{"compound": "the reactant complex of the gas-phase protolysis Ta(N(CH3)2)5 + N2H4 → Ta(N(CH3)2)4(NH2NH) + HN(CH3)2", "system": "singlet", "method": "ωB97M-V//ωB97X-D3(BJ)", "remark": "not checked against measurements", "enthalpy minus the summed enthalpies of the isolated reactants, all at 298 K [kJ/mol]": -55.4}
{"compound": "pre-reaction complex of the gas-phase ligand exchange CuI + AlH(CH₃)₂ → CuH + Al(CH₃)₂I", "system": "total electron spin 0", "method": "r2SCAN-D4//ωB97X-D3(BJ)", "remark": "not checked against measurements", "enthalpy minus the summed enthalpies of the isolated reactants, all at 298 K [kJ/mol]": -152.5}
{"compound": "entrance-channel complex of the gas-phase AlF₃ + Si₂Cl₆ → Al(SiCl₃)F₂ + SiCl₃F silylation", "system": "total electron spin 0", "method": "PBE0-D3(BJ)//ωB97X-D3(BJ)", "remark": "not checked against measurements", "enthalpy minus the summed enthalpies of the isolated reactants, all at 298 K [kJ/mol]": -49.7}
{"compound": "pre-reaction complex of the gas-phase ligand exchange HfHI₃ + AlH₃ → HfH₂I₂ + AlH₂I", "system": "total electron spin 0", "method": "ωB97M-V//ωB97X-D3(BJ)", "remark": "not checked against measurements", "enthalpy minus the summed enthalpies of the isolated reactants, all at 298 K [kJ/mol]": -160.9}
{"compound": "intermediate of the gas-phase ligand exchange Cu(dmap)2 + SiH2Cl2 → CuH(dmap) + SiHCl2OCH(CH2N(CH3)2)(CH3)", "system": "doublet, with both the old and the new bonds; dmap: 1-dimethylamino-2-propoxide", "method": "PBE0-D3(BJ)//ωB97X-D3(BJ)", "remark": "not checked against measurements", "enthalpy minus the summed enthalpies of the isolated reactants, all at 298 K [kJ/mol]": -56.6}
{"compound": "pre-reaction complex of the gas-phase ligand exchange MoHCl₃ + AlH₃ → MoH₂Cl₂ + AlH₂Cl", "system": "multiplicity = 3", "method": "ωB97M-V//ωB97X-D3(BJ)", "remark": "not checked against measurements", "enthalpy minus the summed enthalpies of the isolated reactants, all at 298 K [kJ/mol]": -86.4}
{"compound": "pre-reaction complex of the gas-phase ligand exchange WH(O)F₃ + AlH₃ → WH₂(O)F₂ + AlH₂F", "system": "total electron spin 0", "method": "r2SCAN-D4//ωB97X-D3(BJ)", "remark": "not checked against measurements", "enthalpy minus the summed enthalpies of the isolated reactants, all at 298 K [kJ/mol]": -117.5}
{"compound": "pre-reaction complex of the gas-phase ligand exchange WHBr₄ + BH₃ → WH₂Br₃ + BH₂Br", "system": "spin doublet", "method": "PBE0-D3(BJ)//ωB97X-D3(BJ) (ωB97X-V for some structures)", "remark": "not checked against measurements; strong spin-orbit coupling is left out", "enthalpy minus the summed enthalpies of the isolated reactants, all at 298 K [kJ/mol]": -112.9}
{"compound": "reactant complex of the gas-phase oxidative addition MoHCp(CO)2 + HI → MoH2CpI(CO)2", "system": "total electron spin 0", "method": "PBE0-D3(BJ)//ωB97X-D3(BJ)", "remark": "not checked against measurements", "enthalpy minus the summed enthalpies of the isolated reactants, all at 298 K [kJ/mol]": -88.4}
{"compound": "product complex of the gas-phase protonolysis RhF₆ + HN(CH₃)₂ → Rh(N(CH₃)₂)F₅ + HF", "system": "on the quartet potential energy surface", "method": "PW6B95-D3(BJ)//ωB97X-D3(BJ)", "remark": "not checked against measurements", "enthalpy minus the summed enthalpies of the isolated reactants, all at 298 K [kJ/mol]": -297.7}
{"compound": "reactant-side complex in the gas-phase protolytic ligand exchange ReCl₅ + CH₃CH(CH₃)OH → Re(CH₃CH(CH₃)O)Cl₄ + HCl", "system": "multiplicity = 3", "method": "PBE0-D3(BJ)//ωB97X-D3(BJ) (ωB97X-V for some structures)", "remark": "not checked against measurements; strong spin-orbit coupling is left out", "enthalpy minus the summed enthalpies of the isolated reactants, all at 298 K [kJ/mol]": -74.3}
{"compound": "an intermediate of the gas-phase ligand exchange NiCp(NO) + AlCl3 → NiCl(NO) + AlCpCl2", "system": "singlet, with both the old and the new bonds", "method": "r2SCAN-D4//ωB97X-D3(BJ)", "remark": "not checked against measurements; spin-contaminated", "enthalpy minus the summed enthalpies of the isolated reactants, all at 298 K [kJ/mol]": -18.8}
{"compound": "reactant complex of the gas-phase reaction Al(CH3CH(CH3)O)(CH3)2 + Si(NH2)(OSiH3)3 → Al(CH3CH(CH3)O)(CH3)(NH2) + Si(CH3)(OSiH3)3", "system": "singlet; second reactant: a molecular model of an amino group on oxide; surface modeled: silicon oxynitride", "method": "PW6B95-D3(BJ)//ωB97X-D3(BJ)", "remark": "not checked against measurements", "enthalpy minus the summed enthalpies of the isolated reactants, all at 298 K [kJ/mol]": -118.8}
{"compound": "entrance complex for the Rh(PF₃)₄ + HCl abstraction channel of the gas-phase Cl + RhH(PF₃)₄ reaction", "system": "spin doublet", "method": "PW6B95-D3(BJ)//ωB97X-D3(BJ)", "remark": "not checked against measurements", "enthalpy minus the summed enthalpies of the isolated reactants, all at 298 K [kJ/mol]": -129.1}
{"compound": "pre-reaction complex of the gas-phase ligand exchange GeCl(CH₃)₃ + Al(CH₃)₃ → Ge(CH₃)₄ + Al(CH₃)₂Cl", "system": "total electron spin 0", "method": "PW6B95-D3(BJ)//ωB97X-D3(BJ)", "remark": "not checked against measurements", "enthalpy minus the summed enthalpies of the isolated reactants, all at 298 K [kJ/mol]": -44.2}
{"compound": "exit-channel complex of the gas-phase SiHF₃ + AlH₃ → SiH₂F₂ + AlH₂F ligand exchange", "system": "total electron spin 0", "method": "PBE0-D3(BJ)//ωB97X-D3(BJ)", "remark": "not checked against measurements", "enthalpy minus the summed enthalpies of the isolated reactants, all at 298 K [kJ/mol]": -77.5}
{"compound": "product complex of the gas-phase silylation Ru(CH2CHCH2)2(cod) + SiH4 → Ru(CH2CHCH2)(SiH3)(cod) + CH3CHCH2", "system": "singlet; cod: 1,5-cyclooctadiene", "method": "PW6B95-D3(BJ)//ωB97X-D3(BJ)", "remark": "not checked against measurements", "enthalpy minus the summed enthalpies of the isolated reactants, all at 298 K [kJ/mol]": -35.1}
{"compound": "an intermediate of the gas-phase ligand exchange Ti(CH3)Cl3 + AlH(CH3)2 → TiH(CH3)Cl2 + Al(CH3)2Cl", "system": "singlet, with both the old and the new bonds", "method": "ωB97M-V//ωB97X-D3(BJ)", "remark": "not checked against measurements", "enthalpy minus the summed enthalpies of the isolated reactants, all at 298 K [kJ/mol]": -87.5}
{"compound": "the reactant complex of the gas-phase abstraction Ru(EtCp)2 + F → Ru(cyclo[C(CHCH3)CHCHCHCH])(EtCp) + HF", "system": "doublet", "method": "PW6B95-D3(BJ)//ωB97X-D3(BJ)", "remark": "not checked against measurements", "enthalpy minus the summed enthalpies of the isolated reactants, all at 298 K [kJ/mol]": -178.0}
{"compound": "product complex of the gas-phase ligand exchange Nb((CH3)3CN)(N(CH3)2)3 + AlH(CH3)2 → NbH((CH3)3CN)(N(CH3)2)2 + Al(N(CH3)2)(CH3)2", "system": "total electron spin 0", "method": "ωB97M-V//ωB97X-D3(BJ)", "remark": "not checked against measurements", "enthalpy minus the summed enthalpies of the isolated reactants, all at 298 K [kJ/mol]": -196.6}
{"compound": "CoCl₂···SiH₂Cl₂ precursor complex on the gas-phase oxidative-addition pathway to Co(SiH₂Cl)Cl₃", "system": "on the quartet potential energy surface", "method": "r2SCAN-D4//ωB97X-D3(BJ)", "remark": "not checked against measurements", "enthalpy minus the summed enthalpies of the isolated reactants, all at 298 K [kJ/mol]": -36.5}
{"compound": "reactant complex of the gas-phase abstraction Ru(C6H6)(chd) + F → Ru(cyclo[CH2CHCHCHCHCH])(C6H6) + HF", "system": "doublet; chd: 1,3-cyclohexadiene", "method": "ωB97M-V//ωB97X-D3(BJ)", "remark": "not checked against measurements", "enthalpy minus the summed enthalpies of the isolated reactants, all at 298 K [kJ/mol]": -239.9}
{"compound": "the reactant complex of the gas-phase abstraction InF3 + GeH3 → InF2 + GeH3F", "system": "doublet", "method": "ωB97M-V//ωB97X-D3(BJ)", "remark": "not checked against measurements", "enthalpy minus the summed enthalpies of the isolated reactants, all at 298 K [kJ/mol]": -45.6}
{"compound": "reactant complex of the gas-phase ligand exchange Mo(N(CH3)2)4 + SiH2I2 → Mo(N(CH3)2)3I + SiH2IN(CH3)2", "system": "total electron spin 0", "method": "PBE0-D3(BJ)//ωB97X-D3(BJ) (ωB97X-V for some structures)", "remark": "not checked against measurements", "enthalpy minus the summed enthalpies of the isolated reactants, all at 298 K [kJ/mol]": -42.5}